First-principles data

formula & symmetry & system & method & remark & result \\
\hline
CsCl-type RhAl(110) + 15.9 O/nm² (random deposition, annealed) & - & arithmetic mean, n = 2 samples, simulation cell 100 Å² in area & r2SCAN meta-GGA & - & d(Al–O), mean over bonds between added atoms and substrate 1.78 Å; d(Rh–O), mean over bonds between added atoms and substrate 2.17 Å \\
surface of dried amorphous SiO$_2$, with exposed Si atoms under strain and 1.4 free OH per square nanometre & - & C atom (in C2H5S; bonded to 3 H and C) of reacted EtSH (split into C2H5S (on Si) and H (on O)), areal coverage of 0.69 per square nanometer & HSE06 ΔSCF on r2SCAN+rVV10 geometries & its lab check passed, but had no case like this; one small patch, and a learned potential made the glass; the surface is metastable, as it has a lower form; other products may be lower & carbon 1s ionisation energy referred to the adsorbate-free surface's vacuum level after calibration against a single measured line 290.00 eV \\
gaseous pentamethylcyclopentadiene (C5Me5H) & - & C atom (bonded to 3 H and C; C-C 1.53 Å), in the isolated-molecule limit & r2SCAN on r2SCAN+rVV10 geometries & - & net Bader charge of the carbon atom in the ground state 0.03 e; q$_{Bader}$(C) with the core hole (hole charge included) -1.08 e \\
monoclinic HfO2 & P21/c & H on O's site, threefold O site, charge +1, no free-carrier scattering, averaged over directions & r2SCAN + T-matrix and Boltzmann transport & this method missed its lab check on dopants that give free carriers; the defect's scattering is probably a little low; the host's anharmonic force constants fit less well than usual & defect concentration n$_d$ that lowers κ$_L$ by 10% at 300 K 1.4e+20 per cm³ \\
clean Mo(110) & - & reaction Hf(NMe2)4 → Hf(NMe2)3* + NMe2* (Hf(NMe2)4 = tetrakis(dimethylamido)hafnium) at a full inhibitor layer of acetylacetone (enol) (bound by Hacac → C5H7O2* + ½ H2; 3.3 per nm²), less one molecule per cell,, A = 1.54 nm², P = 10 Pa & transition-state theory on r2SCAN+rVV10 & not checked against measurements; an unconfirmed saddle; with estimated vibrations & log10(A / s⁻¹) for the reaction from the adsorbed state at 250 °C 9.0; lg(k/s⁻¹) for the reaction starting from the adsorbed state, 250 °C -1.5 \\
the gas-phase dissociation BMe(NEt2)⁻ → BMe + NEt2⁻ & - & - & ωB97M-V//ωB97X-D3(BJ) & not checked against measurements; more diffuse functions might bind the anion more; the ion is at best metastable & ΔE of dissociation at 0 K 3.26 eV \\
Li$_2$AgSn & No. 216 & monocrystalline, zero surface specularity, mean over crystallographic orientations & PBEsol + a Boltzmann size-effect model & not checked against measurements; its bulk resistivity comes from a calculation that missed its lab check & resistivity at 295 K for a film thickness of 5 nm 19.3 μΩ·cm; resistivity at 295 K for a film thickness of 10 nm 14.1 μΩ·cm; resistivity at 295 K for a film thickness of 20 nm 11.2 μΩ·cm; resistivity at 295 K for a film thickness of 50 nm 9.47 μΩ·cm \\
single gas-phase pair of neutral W and Bi atoms & - & lowest-energy electronic state found & scalar-relativistic r2SCAN & - & HOMO level at 1.6 Å separation -4.57 eV; HOMO level at 1.8 Å separation -4.73 eV; HOMO level at 2 Å separation -5.05 eV; HOMO level at 2.2 Å separation -4.98 eV; HOMO level at 2.4 Å separation -4.99 eV \\
the Σ83 (119)[1-10] symmetric tilt grain boundary in fcc Al & - & - & r2SCAN meta-GGA & not checked against measurements & Griffith work of fracture to the crystal's plain, relaxed surfaces 1.63 J/m2; W$_{sep}$ (perfect crystal, cleaved on the boundary planes) 2.23 J/m2 \\
HBr* + * → Br* + H* on Al-terminated Al$_3$Ta(110), with * a surface site & - & - & harmonic transition-state theory on optB88-vdW//rev-vdW-DF2 & the same calculation in rev-vdW-DF2 missed its lab check on barriers; a lower minimum than the products' lies just after the saddle & base-10 logarithm of the per-site reverse rate constant in s⁻¹ at 300 °C and unit coverages 0.7 \\
α-Al2O3 & R-3c & Pd on Al's site, net spin 2 μB at charge -1 and 1 μB at charge -2 & DD-r2SCAN & such values missed their lab check & E(q = -1, R$_{eq}$ of q = -2) − E(q = -1, R$_{eq}$ of q = -1) 1.60 eV; dimensionless Huang–Rhys coupling constant S for the defect relaxing in charge state -1 from its charge -2 geometry 35; effective phonon energy at charge -1, -1/-2 configuration coordinate 38 meV; E(q = -2, R$_{eq}$ of q = -1) − E(q = -2, R$_{eq}$ of q = -2) 1.59 eV; dimensionless Huang–Rhys coupling constant S for the defect relaxing in charge state -2 from its charge -1 geometry 38; effective phonon energy at charge -2, -1/-2 configuration coordinate 35 meV \\
adlayer of IrCp on Ir(111) & - & surface cell area 1.61 nm² & rev-vdW-DF2 & not checked against measurements; a forced packing, past saturation & mean reaction energy per adsorbate for forming the adlayer from Ir(s), CH$_4$(g) and H$_2$(g), at 5.6 nm⁻² 6.21 eV \\
the reaction COOH* → CO2* + H* on Al-terminated θ-CuAl2(001) & - & - & harmonic transition-state theory on r2SCAN+rVV10//rev-vdW-DF2 & the same calculation in rev-vdW-DF2 missed its lab check on barriers & log10 of the rate constant of the forward reaction in s⁻¹ at 200 °C 3.7; log10 of the rate constant of the forward reaction in s⁻¹ at 300 °C 5.3; log10 of the rate constant of the forward reaction in s⁻¹ at 400 °C 6.4; base-10 logarithm of the per-site reverse rate constant in s⁻¹ at 300 °C and unit coverages -2.6 \\
gas-phase dissociative ionization e⁻ + SiF2(OSiMe3) → SiF(OSiMe3) + F⁺ + 2 e⁻ & - & - & ωB97M-V//ωB97X-D3(BJ) & not checked against measurements & thermodynamic energy threshold E$_{thr}$ at 0 K 21.80 eV \\
In-Ga-Zn oxide (amorphous, 3:1:2 metal atomic ratio) & - & O atom (bonded to 1 In, 1 Ga and 2 Zn at 1.89 to 2.14 Å), pristine, quenched model 5 & r2SCAN with semicore states & such values missed their lab check; a learned potential made the glass & nuclear quadrupole coupling constant C_Q of ¹⁷O 2.72 MHz \\
adsorbed SiHN(CH$_3$)$_2$ on the Ni-terminated (100) surface of δ-Ni$_2$Si (axis convention b < a < c) & - & - & optB88-vdW//rev-vdW-DF2 & the same calculation in rev-vdW-DF2 missed its lab check & formation energy referenced to gas-phase CH$_4$, NH$_3$, SiH$_4$ and H$_2$ -0.19 eV \\
2×1-reconstructed Si$_{0.5}$Ge$_{0.5}$(100) surface, one Cl per dimer atom & - & etch step (*Ge)GeCl3 + Cl(g) → *Ge• + GeCl4(g) (Cl• breaking the last Ge-Ge back bond; once the site has reacted with 2 Cl2), site with one Ge initially bonded to three Cl (2.17, 2.17, 2.18 Å) and one Ge (2.57 Å), cell area 1.22 nm² & HSE06-D3(BJ)//r2SCAN+rVV10 with a CCSD(T) cluster correction & this method missed its lab check on barriers; a lower path may exist; includes the strain of a crowded layer; one random arrangement of the alloy; semilocal DFT tends to lower or remove radicals' barriers & E$_a$ from the adsorbed state 0.61 eV; max_(i<j) (E$_j$ − E$_i$) along the reaction path, including desorption 0.61 eV \\
β-Si$_3$N$_4$ & - & Hf-Si pair (Hf$_{Si}$–Si$_{N}$), charge +4, Cs symmetry, local vibrational mode: the highest of 4 found about its light atoms, mainly a stretch of N-Si & HSE06 at r2SCAN's lattice & further local modes may be missing; may lie within the host's longitudinal optical band & harmonic wavenumber ν̃ 1153 cm^-1 \\
C & No. 227 & O-vacancy pair (O$_{C}$–Vac$_{C}$), -2 charge state, spin-1, near-Cs symmetry & r2SCAN on HSE06 geometries & - & spin population summed over all C atoms 1.98 electrons; spin population summed over all O atoms 0.02 electrons \\
ZrO$_2$ in the antipolar Pbca structure, dual-substituted on the cation sublattice with 12.5% Y and 6.25% Mo & - & fully relaxed, single Zr$_{26}$Y$_4$Mo$_2$O$_{64}$ SQS & r2SCAN+rVV10 & - & average Bader charge per Y atom 2.25 e; average Bader charge per Zr atom 2.69 e; average Bader charge per Mo atom 2.84 e; average Bader charge per O atom -1.32 e \\
InGaZnO$_4$ (amorphous) & - & O atom (of a hydroxyl; neighbours Ga at 1.86 Å (which has 4 O), Zn at 2.04 Å (4 O), Zn at 2.48 Å (5 O); H at 0.985 Å; 0.99 Å from the defect) at interstitial H (charge +1; as a hydroxyl; nearest metals Zn at 2.3 Å, Ga at 2.5 Å, Zn at 2.6 Å, Ga at 2.7 Å and Zn at 3.4 Å), 1 eV line broadening, absolute energy scale set by the measured peak of ZnO & r2SCAN with half a core hole & not checked against measurements; a learned potential made the glass & O K-edge absorption cross section at the 1st of 2 peaks 0.74 Mb; oxygen K-edge photoabsorption cross section at peak 2 of 2 1.49 Mb \\
single gas-phase pair of neutral Sb and Hg atoms & - & state: lowest found, energy reference: free atoms & scalar-relativistic Hartree-Fock & not checked against measurements & E$_{int}$ at R = 0.4 Å 8805.1 eV; E$_{int}$ at R = 0.45 Å 6160.7 eV; E$_{int}$ at R = 0.5 Å 4468.3 eV; E$_{int}$ at R = 0.6 Å 2520.5 eV; E$_{int}$ at R = 0.7 Å 1467.1 eV; E$_{int}$ at R = 0.8 Å 880.3 eV \\
the aqueous cleavage of the Si-O bond of Si(OH)3-OSi(OH)3 (a cluster model of SiO2) by HF2⁻ & - & 1 further explicit water, etchant at 1 mol/L, associative path & DLPNO-CCSD(T)/CBS//B3LYP-D4 plus ωB97M-V/SMD solvation & this method missed its lab check; with so few waters the separated reactants lie too high, so the etchant seems too reactive & ΔG$_{RC}$ relative to isolated reactants (T = 25 °C) -6.9 kJ/mol; activation free energy from the separated reactants to the first transition state (Si–F bond formation) at 25 °C 28.4 kJ/mol; relative Gibbs energy of the intermediate adduct (25 °C, separated reactants taken as zero) 16.2 kJ/mol; ΔG(separated reactants → TS2) for Si–O bond cleavage with transfer of hydrogen at 25 °C 30.2 kJ/mol; G(product complex) − G(separated reactants) at 25 °C -1.0 kJ/mol \\
oxygen-deficient m-Hf$_{0.75}$Zr$_{0.25}$O$_2$, S.G. P21/c, 3.12% of the oxygen sublattice vacant without charge compensation & - & fully relaxed, single Hf$_{24}$Zr$_8$O$_{62}$ SQS & r2SCAN meta-GGA & not checked against measurements & calculated band-gap energy (counting any defect levels) 1.25 eV \\
gaseous Zr(NEtMe)3 & - & name: tris(ethylmethylamido)zirconium & binary-encounter-Bethe (BEB) theory on Hartree-Fock orbitals with an ωB97M-V threshold & not checked against measurements; Hartree-Fock's electronic state may differ from DFT's & k$_{ion}$ (Maxwellian electrons, k$_{BT}$ = 2 eV) 2.9e-15 m³/s; k$_{ion}$ (Maxwellian electrons, k$_{BT}$ = 3 eV) 1.3e-14 m³/s; k$_{ion}$ (Maxwellian electrons, k$_{BT}$ = 5 eV) 5.8e-14 m³/s; k$_{ion}$ (Maxwellian electrons, k$_{BT}$ = 10 eV) 2.6e-13 m³/s \\
gas-phase dissociation V(OiPr)3 → V(OiPr)2 + OiPr & - & - & PBE0-D3(BJ)//ωB97X-D3(BJ) & not checked against measurements & bond cleavage energy at 0 K 3.38 eV \\
an O vacancy with added 2 H near the interface of amorphous Al2O3 on amorphous InGaZnO4 & - & 6.4 Å into the amorphous InGaZnO4 from interface 1 & HSE06 hybrid DFT & one site in one model; the defect moves or rebonds away from this site; a lower structure may be missing; includes a wider rearrangement of the stack; not checked against measurements & E$_{bind}$(2 H) referenced to free atoms, positive for binding, q = +2 for both initial and final states 5.12 eV; binding energy of 2 H relative to free atoms (positive = bound), with the Fermi level at the conduction band minimum of amorphous InGaZnO$_4$ 5.12 eV \\
Si(111) with every top Si atom bearing a single H & - & etch step (*Si)SiF3 → *SiF + SiF2(g) (SiF2 leaving; once the site has reacted with 2 HF), 1.15 nm² surface cell & transition-state theory on r2SCAN+rVV10 & this method missed its lab check on barriers & log10(k/s⁻¹) for barrier crossing at 25 °C -27.2; log10(k/s⁻¹) for barrier crossing at 250 °C -9.7; log10(k/s⁻¹) for barrier crossing at 600 °C -0.3 \\
bare Si(100), with buckled dimers (p(2×2)) versus dried amorphous SiO2, with strained, exposed Si and 1.4 free OH per nm² & - & initial uptake of GeCl4 with no inhibitor, precursor at 10 Pa & transition-state theory on HSE06-D3(BJ)//r2SCAN+rVV10 (no better than guessing on published processes) & r2SCAN+rVV10 missed its lab check on sticking probabilities; first steps on ideal surfaces, not a film's selectivity; one patch of a glass that a learned potential made; the limits are for a further step that takes 1 s or no time; the slab has a lower form; this approach missed its lab check on selectivity; uptake on bare Si may be too low & lower bound on log10 of the ratio of the uptake rate on bare Si to that on dried SiO$_2$ at 400 °C 3.8; lower bound on log10 of the ratio of the uptake rate on bare Si to that on dried SiO$_2$ at 500 °C 3.5; lower bound on log10 of the ratio of the uptake rate on bare Si to that on dried SiO$_2$ at 600 °C 3.2; log10 uptake rate ratio (bare Si over dried SiO$_2$, 400 °C, upper bound) 6.9; log10 uptake rate ratio (bare Si over dried SiO$_2$, 500 °C, upper bound) 6.8; log10 uptake rate ratio (bare Si over dried SiO$_2$, 600 °C, upper bound) 6.2 \\
short-circuited TiN(111)/Pca2_1-Hf$_{0.5}$Zr$_{0.5}$O$_2$(001)/TiN(111) heterostructure with each electrode terminated by its Ti plane & - & 8 cation planes thick, ordered alloy, rock-salt TiN strained to fit the film, abrupt single-domain model, polarization counted from cubic fluorite, with 1 O added for each outermost cation at its top interface & spin-polarized r2SCAN+rVV10 on geometries relaxed without spin & not checked against measurements & energy per unit area for upward polarization relative to downward -0.15 J/m2 \\
As_Se point defect in suspended monolayer InSe & - & - & HSE06 hybrid DFT & such values missed their lab check & (0/-) defect level above the top of the valence band 1.09 eV; (0/-) defect level below the bottom of the conduction band 1.17 eV; ε(0/-1) − E$_{vac}$ -5.34 eV \\
zinc-blende SiC & - & Se incorporated on the C sublattice, defect charge +2, carrier-phonon scattering not included & r2SCAN + T-matrix and Boltzmann transport & this method missed its lab check on dopants that give free carriers; the defect's scattering is probably a little low; may not be converged in the phonon mesh; rough, as it's largely extrapolated to long waves & κ$_L$ at 300 K with 1 × 10²¹ defects/cm³ 84.5 W/mK \\